- amorphous SiO2 with 4.1 OH per nm², surface Si atom (bonded to 3 O, and to F of the adsorbate; 1.7 Å below the adsorbate-free surface's top heavy atom) beside reacted F2 (split into F (on Si) and FHO (with OH from the slab, with no bond to the surface)), coverage 0.69 per nm²: r2SCAN+rVV10 (remark: one small patch, and a learned potential made the glass; the surface is metastable, as it has a lower form; other products may be lower) smallest bond length d(Si–O) 1.60 angstrom, max. Si-O bond distance 1.64 angstrom, Si–F(ads) bond length 1.57 angstrom